Relaxed structures from a DFT study of Ta on Re's site at the I2 stacking fault on (0001) in Re (P63/mmc)

They can include metastable forms and reference structures, such as a clean host or a free molecule. Learned potentials proposed many of the starting structures, and made any amorphous part.

A guest at one site (Re143Ta), relaxed in r2SCAN:
144
Lattice="8.2762 -4.7783 0 0 9.5565 0 -1.3794 -0.7964 26.7764" pbc="T T T"
Re 6.895 -3.983 2.22
Re 2.756 -1.594 2.221
Re 5.515 -1.595 2.224
Re 1.377 0.795 2.234
Re 4.135 0.794 2.22
Re 6.894 0.795 2.219
Re -0.002 3.183 2.221
Re 2.755 3.183 2.22
Re 5.515 3.184 2.226
Re 1.376 5.574 2.224
Re 4.135 5.573 2.219
Re -0.002 7.963 2.22
Re 4.139 -2.388 4.446
Re 6.899 -2.388 4.442
Re 0 0 4.449
Re 2.762 0 4.449
Re 5.519 0.001 4.445
Re 1.381 2.392 4.449
Re 4.139 2.39 4.442
Re 6.899 2.39 4.446
Re 0.001 4.779 4.446
Re 2.76 4.779 4.445
Re 5.519 4.78 4.446
Re 1.381 7.169 4.442
Re 6.891 -3.983 6.693
Re 2.759 -1.597 6.693
Re 5.517 -1.596 6.672
Re 1.378 0.796 6.683
Re 4.14 0.794 6.693
Re 6.894 0.795 6.667
Re -0.004 3.188 6.693
Re 2.758 3.188 6.693
Re 5.513 3.183 6.671
Re 1.376 5.576 6.672
Re 4.136 5.573 6.667
Re -0.004 7.96 6.693
Re 4.163 -2.392 8.899
Re 6.921 -2.401 8.917
Re -0.013 -0.008 8.859
Re 2.775 -0.007 8.859
Re 5.535 -0.016 8.898
Re 1.381 2.407 8.859
Re 4.117 2.377 8.915
Re 6.876 2.386 8.899
Re 0.01 4.801 8.899
Re 2.754 4.801 8.898
Re 5.504 4.762 8.899
Re 1.381 7.195 8.917
Re 6.831 -3.972 11.148
Re 2.781 -1.653 11.148
Re 4.201 0.806 11.147
Re -0.041 3.235 11.148
Re 2.799 3.235 11.147
Re -0.024 7.902 11.148
Re 5.512 -1.59 11.161
Ta 1.378 0.796 11.207
Re 6.897 0.795 11.156
Re 5.521 3.188 11.162
Re 1.379 5.569 11.161
Re 4.137 5.575 11.156
Re 5.492 -3.167 13.389
Re 4.097 -0.772 13.352
Re 6.869 -0.785 13.389
Re 5.543 1.612 13.389
Re 1.38 3.934 13.352
Re 4.167 3.994 13.389
Re 6.941 4.007 13.351
Re 0.004 6.34 13.389
Re 2.754 6.341 13.389
Re 1.38 -0.851 13.457
Re -0.047 1.621 13.457
Re 2.806 1.62 13.457
Re 4.136 -2.386 15.625
Re 6.893 -2.39 15.629
Re -0.001 -0.001 15.641
Re 2.754 0 15.641
Re 5.511 -0.004 15.626
Re 1.377 2.385 15.641
Re 4.137 2.389 15.629
Re 6.894 2.393 15.626
Re 0.002 4.775 15.625
Re 2.752 4.774 15.626
Re 5.519 4.774 15.626
Re 1.377 7.165 15.629
Re 5.518 -3.186 17.852
Re 1.382 -0.797 17.859
Re 4.145 -0.798 17.866
Re 6.9 -0.792 17.853
Re 0.001 1.595 17.859
Re 2.763 1.595 17.861
Re 5.521 1.592 17.854
Re 1.382 3.989 17.866
Re 4.139 3.985 17.854
Re 6.894 3.981 17.866
Re 0 6.372 17.852
Re 2.764 6.372 17.853
Re 4.135 -2.39 20.081
Re 6.893 -2.389 20.082
Re 0 0 20.083
Re 2.757 0 20.079
Re 5.516 0 20.079
Re 1.378 2.387 20.079
Re 4.14 2.39 20.085
Re 6.897 2.388 20.08
Re -0.002 4.776 20.081
Re 2.758 4.776 20.079
Re 5.517 4.779 20.08
Re 1.378 7.163 20.082
Re 5.52 -3.184 22.313
Re 1.383 -0.795 22.315
Re 4.141 -0.794 22.311
Re 6.9 -0.795 22.314
Re 0.003 1.595 22.315
Re 2.762 1.595 22.314
Re 5.521 1.594 22.315
Re 1.383 3.984 22.311
Re 4.141 3.984 22.315
Re 6.899 3.983 22.312
Re 0.003 6.373 22.313
Re 2.761 6.373 22.314
Re 4.135 -2.391 24.537
Re 6.894 -2.391 24.54
Re -0.002 -0.001 24.538
Re 2.756 -0.001 24.542
Re 5.515 -0.002 24.54
Re 1.377 2.387 24.542
Re 4.136 2.388 24.536
Re 6.895 2.388 24.542
Re -0.003 4.776 24.537
Re 2.756 4.777 24.54
Re 5.515 4.777 24.542
Re 1.376 7.166 24.54
Re 2.762 -3.183 26.768
Re 5.519 -3.183 26.77
Re -1.376 -0.794 26.764
Re 1.381 -0.794 26.763
Re 4.141 -0.795 26.769
Re 0.003 1.593 26.763
Re 2.762 1.595 26.77
Re 5.52 1.595 26.768
Re -1.376 3.983 26.768
Re 1.382 3.983 26.769
Re 4.141 3.983 26.768
Re 0.003 6.371 26.77

A guest at one site (Re143Ta), relaxed in r2SCAN:
144
Lattice="8.2762 -4.7783 0 0 9.5565 0 -1.3794 -0.7964 26.7764" pbc="T T T"
Re 0.003 0.002 0.004
Re 6.891 -3.983 2.216
Re 2.755 -1.594 2.206
Re 5.514 -1.594 2.216
Re 1.379 0.796 2.215
Re 4.136 0.795 2.216
Re 6.893 0.793 2.216
Re -0.003 3.183 2.206
Re 2.757 3.185 2.216
Re 5.515 3.184 2.207
Re 1.376 5.572 2.216
Re 4.134 5.573 2.216
Re -0.003 7.959 2.216
Re 4.137 -2.386 4.446
Re 0.001 0.001 4.43
Re 5.519 0.001 4.446
Re 4.143 2.392 4.446
Re 0.002 4.775 4.446
Re 2.761 4.779 4.446
Re 6.898 -2.385 4.456
Re 2.763 0 4.457
Re 1.381 2.393 4.457
Re 6.897 2.388 4.457
Re 5.516 4.779 4.457
Re 1.383 7.166 4.456
Re 6.881 -3.975 6.617
Re 1.393 0.804 6.617
Re -0.002 7.946 6.617
Re 2.742 -1.586 6.701
Re 5.501 -1.593 6.677
Re 4.145 0.807 6.676
Re 6.9 0.782 6.675
Re -0.002 3.168 6.701
Re 2.771 3.186 6.676
Re 5.529 3.192 6.699
Re 1.371 5.561 6.677
Re 4.127 5.584 6.675
Re 4.143 -2.388 8.912
Re 6.881 -2.356 8.907
Re 2.8 0.003 8.908
Re 5.521 0.002 8.909
Re 1.402 2.423 8.908
Re 4.14 2.39 8.912
Re 6.883 2.359 8.907
Re 0.003 4.782 8.912
Re 2.762 4.781 8.909
Re 5.485 4.781 8.907
Re 1.4 7.137 8.907
Ta 0.005 0.003 8.959
Re 2.724 -1.572 11.136
Re 0 3.145 11.136
Re 5.553 3.206 11.135
Re 6.858 -3.959 11.237
Re 5.498 -1.589 11.161
Re 1.42 0.82 11.237
Re 4.153 0.811 11.161
Re 6.901 0.776 11.161
Re 2.779 3.191 11.161
Re 1.373 5.556 11.161
Re 4.123 5.589 11.161
Re 0 7.919 11.237
Re 5.511 -3.182 13.389
Re 1.383 -0.798 13.41
Re 4.134 -0.797 13.375
Re 6.901 -0.8 13.375
Re 0 1.597 13.41
Re 2.767 1.597 13.388
Re 5.52 1.598 13.376
Re 1.377 3.979 13.375
Re 4.143 3.981 13.376
Re 6.894 3.98 13.408
Re 0 6.363 13.389
Re 2.758 6.377 13.375
Re 4.134 -2.39 15.639
Re 6.892 -2.388 15.637
Re -0.003 -0.002 15.643
Re 2.759 -0.001 15.637
Re 5.515 -0.001 15.632
Re 1.379 2.39 15.637
Re 4.136 2.388 15.639
Re 6.893 2.385 15.636
Re -0.002 4.776 15.639
Re 2.757 4.777 15.632
Re 5.512 4.777 15.636
Re 1.378 7.163 15.637
Re 5.52 -3.185 17.849
Re 4.142 -0.796 17.848
Re 5.518 1.593 17.848
Re 1.382 3.985 17.848
Re 4.139 3.982 17.848
Re 0.002 6.373 17.849
Re 1.382 -0.796 17.852
Re 6.899 -0.793 17.851
Re 0.002 1.595 17.852
Re 2.759 1.593 17.852
Re 6.898 3.983 17.856
Re 2.763 6.371 17.851
Re 4.136 -2.39 20.083
Re 6.895 -2.391 20.082
Re -0.002 -0.001 20.082
Re 2.757 -0.002 20.084
Re 5.515 -0.001 20.084
Re 1.377 2.388 20.084
Re 4.137 2.388 20.081
Re 6.894 2.387 20.084
Re -0.002 4.777 20.083
Re 2.757 4.777 20.084
Re 5.514 4.777 20.084
Re 1.377 7.166 20.082
Re 5.521 -3.185 22.311
Re 1.382 -0.795 22.312
Re 4.141 -0.796 22.31
Re 6.9 -0.795 22.306
Re 0.003 1.594 22.312
Re 2.76 1.594 22.306
Re 5.519 1.594 22.312
Re 1.381 3.984 22.31
Re 4.14 3.982 22.312
Re 6.899 3.983 22.306
Re 0.002 6.374 22.311
Re 2.761 6.373 22.306
Re 4.135 -2.392 24.538
Re 6.894 -2.39 24.539
Re -0.004 -0.002 24.532
Re 2.756 -0.002 24.536
Re 5.514 -0.002 24.537
Re 1.376 2.387 24.536
Re 4.133 2.386 24.54
Re 6.893 2.388 24.532
Re -0.004 4.777 24.538
Re 2.755 4.777 24.537
Re 5.514 4.776 24.532
Re 1.378 7.165 24.539
Re 2.762 -3.185 26.77
Re 5.521 -3.184 26.765
Re 1.382 -0.796 26.765
Re 4.141 -0.795 26.764
Re 0.002 1.595 26.765
Re 2.76 1.594 26.77
Re 5.519 1.595 26.765
Re -1.377 3.985 26.77
Re 1.382 3.983 26.764
Re 4.141 3.983 26.765
Re 0.003 6.373 26.765

A guest at one site (Re143Ta), relaxed in r2SCAN:
144
Lattice="8.2762 -4.7783 0 0 9.5565 0 -1.3794 -0.7964 26.7764" pbc="T T T"
Re 6.889 -3.983 2.221
Re 2.758 -1.598 2.221
Re 5.518 -1.597 2.222
Re 1.376 0.795 2.207
Re 4.14 0.795 2.221
Re 6.894 0.794 2.213
Re -0.005 3.188 2.221
Re 2.758 3.188 2.221
Re 5.511 3.182 2.223
Re 1.376 5.577 2.222
Re 4.135 5.573 2.213
Re -0.005 7.958 2.221
Re 4.155 -2.393 4.446
Re -0.02 -0.012 4.378
Re 2.781 -0.01 4.379
Re 5.532 -0.011 4.446
Re 1.382 2.414 4.379
Re 6.881 2.385 4.446
Re 0.006 4.795 4.446
Re 2.756 4.796 4.446
Re 5.506 4.767 4.446
Re 6.918 -2.401 4.475
Re 4.12 2.379 4.473
Re 1.38 7.192 4.475
Re 6.853 -3.986 6.692
Re 2.779 -1.627 6.693
Re 5.517 -1.595 6.692
Ta 1.373 0.792 6.653
Re 4.173 0.793 6.693
Re 6.894 0.794 6.692
Re -0.02 3.22 6.693
Re 2.773 3.218 6.693
Re 5.513 3.183 6.692
Re 1.377 5.576 6.692
Re 4.135 5.573 6.692
Re -0.025 7.927 6.692
Re 4.151 -2.388 8.918
Re 6.915 -2.398 8.9
Re 5.526 -0.007 8.918
Re 4.125 2.381 8.902
Re 6.889 2.39 8.918
Re 0.007 4.788 8.918
Re 2.757 4.789 8.918
Re 5.514 4.771 8.918
Re 1.381 7.188 8.9
Re -0.005 -0.003 8.975
Re 2.769 -0.002 8.976
Re 1.383 2.399 8.976
Re 6.894 -3.983 11.163
Re 2.76 -1.594 11.163
Re 5.523 -1.596 11.165
Re 1.38 0.796 11.191
Re 4.141 0.795 11.163
Re 6.897 0.796 11.167
Re -0.001 3.187 11.163
Re 2.759 3.188 11.163
Re 5.513 3.183 11.164
Re 1.379 5.581 11.165
Re 4.138 5.575 11.167
Re -0.002 7.962 11.163
Re 5.516 -3.184 13.389
Re 1.38 -0.799 13.39
Re 4.139 -0.797 13.385
Re 6.895 -0.794 13.388
Re -0.002 1.595 13.39
Re 2.762 1.595 13.391
Re 5.521 1.593 13.388
Re 1.38 3.983 13.385
Re 4.14 3.984 13.388
Re 6.897 3.982 13.384
Re 0 6.369 13.389
Re 2.76 6.368 13.388
Re 4.135 -2.39 15.632
Re 6.893 -2.389 15.635
Re -0.003 -0.001 15.632
Re 2.757 -0.001 15.632
Re 5.515 -0.001 15.632
Re 1.377 2.388 15.632
Re 4.138 2.389 15.635
Re 6.895 2.388 15.632
Re -0.002 4.776 15.632
Re 2.757 4.776 15.632
Re 5.516 4.778 15.632
Re 1.377 7.164 15.635
Re 5.519 -3.184 17.846
Re 1.382 -0.795 17.849
Re 4.14 -0.795 17.849
Re 6.899 -0.795 17.848
Re 0.002 1.594 17.849
Re 2.761 1.594 17.847
Re 5.52 1.594 17.847
Re 1.382 3.983 17.849
Re 4.141 3.984 17.847
Re 6.899 3.983 17.85
Re 0.002 6.372 17.846
Re 2.761 6.372 17.848
Re 4.137 -2.391 20.081
Re 6.896 -2.391 20.081
Re -0.002 -0.001 20.081
Re 2.757 -0.001 20.081
Re 5.516 -0.001 20.08
Re 1.378 2.389 20.081
Re 4.137 2.388 20.081
Re 6.895 2.388 20.082
Re -0.002 4.778 20.081
Re 2.757 4.778 20.08
Re 5.516 4.777 20.082
Re 1.378 7.167 20.081
Re 5.52 -3.184 22.308
Re 1.382 -0.794 22.299
Re 4.141 -0.794 22.303
Re 6.9 -0.796 22.304
Re 0.003 1.594 22.299
Re 2.762 1.595 22.306
Re 5.521 1.594 22.304
Re 1.383 3.983 22.303
Re 4.141 3.984 22.304
Re 6.9 3.984 22.299
Re 0.003 6.372 22.308
Re 2.761 6.373 22.304
Re 4.134 -2.39 24.536
Re 6.893 -2.391 24.539
Re -0.003 -0.002 24.542
Re 2.756 -0.001 24.538
Re 5.514 -0.002 24.536
Re 1.377 2.387 24.538
Re 4.137 2.388 24.537
Re 6.895 2.387 24.538
Re -0.003 4.775 24.536
Re 2.756 4.777 24.536
Re 5.515 4.777 24.538
Re 1.376 7.165 24.539
Re 2.764 -3.184 26.76
Re 5.52 -3.184 26.751
Re -1.378 -0.796 26.763
Re 1.384 -0.796 26.763
Re 4.143 -0.797 26.759
Re 0.003 1.596 26.763
Re 2.761 1.594 26.752
Re 5.517 1.594 26.759
Re -1.376 3.986 26.76
Re 1.381 3.986 26.759
Re 4.139 3.981 26.759
Re 0.003 6.373 26.751

A guest at one site (Re143Ta), relaxed in r2SCAN:
144
Lattice="8.2762 -4.7783 0 0 9.5565 0 -1.3794 -0.7964 26.7764" pbc="T T T"
Re 6.919 -2.399 0.012
Re 4.124 2.381 0.008
Re 1.382 7.191 0.012
Re 6.852 -3.988 2.228
Re 2.778 -1.625 2.228
Re 5.517 -1.595 2.226
Ta 1.37 0.791 2.216
Re 4.171 0.791 2.228
Re 6.894 0.794 2.228
Re -0.018 3.218 2.228
Re 2.77 3.217 2.228
Re 5.511 3.182 2.226
Re 1.377 5.575 2.226
Re 4.134 5.573 2.228
Re -0.027 7.928 2.228
Re 6.915 -2.399 4.441
Re 4.123 2.381 4.444
Re 1.38 7.188 4.441
Re 4.153 -2.391 4.466
Re -0.015 -0.009 4.53
Re 2.775 -0.006 4.529
Re 5.529 -0.011 4.465
Re 1.382 2.406 4.529
Re 6.882 2.386 4.466
Re 0.006 4.792 4.466
Re 2.755 4.794 4.465
Re 5.508 4.767 4.466
Re 6.891 -3.984 6.693
Re 2.758 -1.597 6.692
Re 5.519 -1.597 6.7
Re 1.377 0.795 6.715
Re 4.139 0.794 6.692
Re 6.895 0.795 6.702
Re -0.004 3.187 6.692
Re 2.757 3.187 6.692
Re 5.51 3.181 6.699
Re 1.377 5.578 6.7
Re 4.136 5.574 6.702
Re -0.005 7.96 6.693
Re 4.142 -2.388 8.918
Re 6.901 -2.388 8.925
Re -0.001 0 8.919
Re 2.764 0 8.92
Re 5.521 0 8.919
Re 1.382 2.394 8.92
Re 4.14 2.39 8.926
Re 6.898 2.39 8.919
Re 0.003 4.781 8.918
Re 2.76 4.781 8.919
Re 5.519 4.778 8.919
Re 1.382 7.171 8.925
Re 6.896 -3.982 11.163
Re 2.759 -1.593 11.164
Re 5.517 -1.592 11.16
Re 1.379 0.796 11.155
Re 4.138 0.797 11.163
Re 6.897 0.796 11.164
Re -0.001 3.186 11.164
Re 2.759 3.185 11.163
Re 5.518 3.186 11.16
Re 1.379 5.574 11.16
Re 4.138 5.575 11.164
Re -0.001 7.963 11.163
Re 5.518 -3.185 13.379
Re 1.38 -0.796 13.382
Re 4.139 -0.796 13.38
Re 6.897 -0.797 13.381
Re 0.001 1.593 13.382
Re 2.76 1.593 13.381
Re 5.518 1.593 13.38
Re 1.38 3.983 13.38
Re 4.139 3.982 13.38
Re 6.897 3.982 13.381
Re 0.001 6.371 13.379
Re 2.758 6.372 13.381
Re 4.136 -2.39 15.628
Re 6.895 -2.391 15.627
Re -0.002 -0.001 15.628
Re 2.757 -0.001 15.629
Re 5.516 -0.001 15.627
Re 1.377 2.388 15.629
Re 4.136 2.388 15.627
Re 6.895 2.388 15.628
Re -0.002 4.777 15.628
Re 2.757 4.778 15.627
Re 5.516 4.777 15.628
Re 1.377 7.167 15.627
Re 5.52 -3.184 17.845
Re 1.382 -0.794 17.836
Re 4.141 -0.795 17.841
Re 6.899 -0.796 17.84
Re 0.003 1.594 17.836
Re 2.762 1.595 17.844
Re 5.521 1.594 17.84
Re 1.382 3.983 17.841
Re 4.14 3.984 17.84
Re 6.899 3.983 17.836
Re 0.003 6.372 17.845
Re 2.761 6.373 17.84
Re 4.135 -2.389 20.075
Re 6.895 -2.39 20.077
Re -0.001 -0.001 20.082
Re 2.757 0 20.076
Re 5.516 -0.001 20.075
Re 1.379 2.388 20.076
Re 4.138 2.389 20.076
Re 6.896 2.388 20.076
Re -0.001 4.776 20.075
Re 2.757 4.778 20.075
Re 5.516 4.778 20.076
Re 1.377 7.166 20.077
Re 5.521 -3.183 22.288
Re 1.384 -0.795 22.3
Re 4.142 -0.796 22.297
Re 6.901 -0.793 22.299
Re 0.004 1.596 22.3
Re 2.762 1.595 22.289
Re 5.519 1.594 22.297
Re 1.381 3.986 22.297
Re 4.14 3.982 22.297
Re 6.898 3.982 22.3
Re 0.004 6.373 22.288
Re 2.764 6.372 22.299
Re 4.139 -2.393 24.536
Re 6.892 -2.388 24.536
Re -0.002 -0.001 24.521
Re 2.76 -0.001 24.537
Re 5.516 -0.002 24.529
Re 1.379 2.391 24.537
Re 4.132 2.386 24.536
Re 6.892 2.384 24.537
Re -0.003 4.781 24.536
Re 2.756 4.778 24.529
Re 5.51 4.777 24.537
Re 1.378 7.162 24.536
Re 1.401 -0.803 26.695
Re 0.005 1.615 26.695
Re 6.88 3.972 26.693
Re 2.776 -3.187 26.76
Re 4.153 -0.807 26.761
Re 5.504 1.589 26.759
Re -1.372 3.998 26.76
Re 1.378 4 26.761
Re 4.129 3.972 26.759

A guest at one site (Re143Ta), relaxed in r2SCAN:
144
Lattice="8.2762 -4.7783 0 0 9.5565 0 -1.3794 -0.7964 26.7764" pbc="T T T"
Ta 0.01 0.006 0.001
Re 2.737 -1.583 2.208
Re 5.5 -1.591 2.237
Re 4.147 0.806 2.238
Re 6.899 0.779 2.236
Re -0.003 3.162 2.208
Re 2.772 3.189 2.238
Re 5.531 3.193 2.213
Re 1.372 5.559 2.237
Re 4.124 5.585 2.236
Re 6.876 -3.975 2.302
Re 1.396 0.806 2.304
Re -0.005 7.942 2.302
Re 4.136 -2.386 4.461
Re 6.898 -2.385 4.46
Re 0.001 0.001 4.475
Re 2.765 0 4.46
Re 5.519 0 4.468
Re 1.383 2.394 4.46
Re 4.143 2.392 4.461
Re 6.896 2.386 4.46
Re 0.001 4.775 4.461
Re 2.759 4.779 4.468
Re 5.515 4.779 4.46
Re 1.383 7.166 4.46
Re 6.893 -3.983 6.697
Re 2.756 -1.595 6.711
Re 5.513 -1.594 6.699
Re 1.379 0.796 6.697
Re 4.137 0.796 6.701
Re 6.895 0.793 6.7
Re -0.003 3.184 6.711
Re 2.758 3.184 6.701
Re 5.514 3.183 6.709
Re 1.376 5.571 6.699
Re 4.135 5.575 6.7
Re -0.003 7.96 6.697
Re 4.141 -2.389 8.914
Re 6.899 -2.387 8.912
Re 0.002 0.001 8.906
Re 2.761 0.001 8.912
Re 5.52 0.001 8.914
Re 1.381 2.39 8.912
Re 4.139 2.389 8.914
Re 6.898 2.391 8.912
Re 0.002 4.781 8.914
Re 2.761 4.78 8.914
Re 5.519 4.779 8.912
Re 1.382 7.169 8.912
Re 6.897 -3.983 11.165
Re 2.759 -1.593 11.158
Re 5.518 -1.594 11.162
Re 1.379 0.796 11.165
Re 4.137 0.794 11.162
Re 6.896 0.797 11.163
Re 0 3.186 11.158
Re 2.757 3.186 11.162
Re 5.515 3.184 11.158
Re 1.378 5.576 11.162
Re 4.138 5.574 11.163
Re -0.001 7.964 11.165
Re 5.519 -3.187 13.38
Re 1.379 -0.796 13.379
Re 4.139 -0.797 13.378
Re 6.897 -0.797 13.377
Re 0 1.592 13.379
Re 2.759 1.593 13.378
Re 5.518 1.593 13.379
Re 1.379 3.983 13.378
Re 4.139 3.982 13.379
Re 6.897 3.982 13.377
Re -0.001 6.373 13.38
Re 2.759 6.372 13.377
Re 4.136 -2.391 15.623
Re 6.894 -2.39 15.625
Re -0.004 -0.002 15.618
Re 2.756 -0.002 15.623
Re 5.515 -0.001 15.623
Re 1.376 2.388 15.623
Re 4.134 2.387 15.625
Re 6.894 2.388 15.618
Re -0.002 4.778 15.623
Re 2.756 4.777 15.623
Re 5.515 4.776 15.618
Re 1.377 7.166 15.625
Re 5.521 -3.184 17.841
Re 1.382 -0.796 17.841
Re 4.141 -0.795 17.839
Re 6.899 -0.793 17.842
Re 0.002 1.595 17.841
Re 2.76 1.593 17.841
Re 5.519 1.595 17.841
Re 1.382 3.983 17.839
Re 4.14 3.982 17.841
Re 0.003 6.373 17.841
Re 2.763 6.371 17.842
Re 6.899 3.983 17.851
Re 4.135 -2.39 20.07
Re 6.895 -2.391 20.061
Re 0.001 0.001 20.071
Re 2.758 0 20.069
Re 5.517 -0.003 20.069
Re 1.379 2.389 20.069
Re 4.136 2.388 20.062
Re 6.895 2.386 20.07
Re -0.002 4.776 20.07
Re 2.756 4.779 20.069
Re 5.513 4.778 20.07
Re 1.376 7.167 20.061
Re 5.519 -3.18 22.305
Re 1.386 -0.795 22.305
Re 4.14 -0.795 22.297
Re 6.899 -0.799 22.3
Re 0.004 1.598 22.305
Re 2.765 1.596 22.3
Re 5.519 1.591 22.305
Re 1.381 3.983 22.297
Re 4.137 3.984 22.305
Re 6.899 3.983 22.285
Re 0.005 6.37 22.305
Re 2.758 6.374 22.3
Re 4.121 -2.388 24.53
Re 0.016 0.009 24.465
Re 2.768 0.01 24.53
Re 5.52 -0.017 24.532
Re 1.393 2.392 24.53
Re 6.892 2.369 24.467
Re -0.008 4.763 24.53
Re 2.745 4.789 24.532
Re 5.498 4.784 24.467
Re 6.895 -2.412 24.557
Re 4.151 2.397 24.553
Re 1.359 7.177 24.557
Re 2.761 -3.184 26.771
Re 5.498 -3.153 26.769
Re 1.424 -0.79 26.769
Re 4.142 -0.795 26.769
Re 0.027 1.628 26.769
Re 2.765 1.596 26.771
Re 5.506 1.562 26.769
Re -1.377 3.983 26.771
Re 1.382 3.984 26.769
Re 4.106 3.988 26.769
Re 0.019 6.338 26.769
